Ag2HgGeO4 [Fmm2], (010) surface, ending in half a plane of Ag over O; r²SCAN; direction-averaged surface stress (tensile positive): 0.8 N/m
Ba5Ta4O15 [P-3m1], interstitial Ba; HSE; (+2/+1) charge transition level above the VBM: 4.49 eV; (+2/+1) charge transition level below the CBM: 0.04 eV; (+1/0) charge transition level above the VBM: 4.52 eV; (+1/0) charge transition level below the CBM: 0.01 eV
CuAl0.5Rh0.5O2 [R-3m], random alloy; HSE; calculated band gap: 2.9 eV
ZnFe2(AsO4)2(OH)2 [P21/c], (011) face, outermost layer O, subsurface half a layer of Zn and OH, from the bulk band edges; HSE; E_vac − E_VBM: 8.8 eV
ZnPt3O6 [Cmmm], Pt vacancy, Wyckoff position 2b at (0.5, 0, 0); HSE (remark: further charges may be stable); (0/-1) charge transition level above the VBM: 0.05 eV; (0/-1) charge transition level below the CBM: 1.18 eV; (-1/-2) charge transition level above the VBM: 0.19 eV; (-1/-2) charge transition level below the CBM: 1.04 eV
rhombohedral perovskite LaGaO3, F incorporated on the O sublattice, growth conditions giving the lowest defect formation energy; r²SCAN with HSE06 band edges; formation energy E_f of the defect with charge +1 for a Fermi level at the top of the valence band: -2.55 eV; formation energy E_f of the defect with charge -1 for a Fermi level at the top of the valence band: 7.98 eV
BaCa2MgSi2O8 [P-3], Al on Si's site; DD-RSH-CAM; (+2/+1) charge transition level above the VBM: 0.81 eV; (+2/+1) charge transition level below the CBM: 7.99 eV; (+1/0) charge transition level above the VBM: 1.53 eV; (+1/0) charge transition level below the CBM: 7.27 eV; (0/-1) charge transition level above the VBM: 2.86 eV; (0/-1) charge transition level below the CBM: 5.95 eV
LiNbO3-type ZnSnO3 [R3c], Cr on Sn's site; r²SCAN with HSE06 band edges; full width at half maximum of the emission band at 300 K for electron capture at charge +1: 0.59 eV
Mg3Al14O24 [Cm], Ni on Mg's site, site 2a at 0.17 0 0.42; HSE; (+1/0) charge transition level above the VBM: 1.31 eV; (+1/0) charge transition level below the CBM: 5.12 eV; (0/-1) charge transition level above the VBM: 5.04 eV; (0/-1) charge transition level below the CBM: 1.39 eV
InSbSe [Pm], N on Se's site, site 1a at 0.6 0 0.86, in the growth that favours it most; r²SCAN+rVV10 with HSE06 band edges; formation energy with the Fermi level at midgap: 2.34 eV
rutile SnO2 [P42/mnm], Sb on Sn's site; HSE (remark: shallow levels aren't counted); only stable defect charge: 1 e
Ca5Sn2As6 [Pbam], Li incorporated on the Ca sublattice, Wyckoff site 4g, x = 0.12, y = 0.24, z = 0, growth conditions minimizing the defect's E_form; r²SCAN+rVV10 with HSE06 band edges; formation energy with the Fermi level at midgap: 0.23 eV
MnSbTe4 [C2/m]; r²SCAN+rVV10; Fermi-level DOS including spin-orbit effects: 0.48 per eV per atom
2H-MoS2 [P63/mmc], Co incorporated on the Mo sublattice; r²SCAN+rVV10 with HSE06 band edges; 0–0 transition energy for electron capture starting from charge state 0: 0.80 eV; Franck-Condon shift d_FC for capture of an electron by a center of charge 0: 0.11 eV; ⟨ħω⟩ (e⁻ capture, initial q = 0): 27 meV; Huang–Rhys factor (lower bound) for electron capture in the 0 charge state: 4.1; classical activation energy for non-radiative electron capture by a centre of charge 0: 1.06 eV; luminescence band maximum for radiative capture of an electron by the defect with charge 0: 0.69 eV
monoclinic HfO2 [P21/c], S incorporated on the O sublattice next to N incorporated on the O sublattice; r²SCAN (remark: N_O–S_O(+5) may not be converged; a level of N_O–S_O may be missing); metastable (+5/+4) charge transition level above the VBM: 0.87 eV
Na2Al2Si3O10·2H2O [Fdd2], (010) face, outermost layer H, subsurface AlO, from the bulk band edges; r²SCAN; electron affinity (EA): 2.4 eV